We ran DFT (r2SCAN) on YNbF₆ in P3, #143 and found that its E_form is -3.70 eV atom⁻¹.
When PtC in F-43m is calculated with r2SCAN+rVV10, the density is 13.39 g/cm³, the E_compound − E_competing phases is 907 meV per atom, the E_coh is 6.01 eV atom⁻¹ and the density of states at the Fermi energy is 0.40 per eV per atom.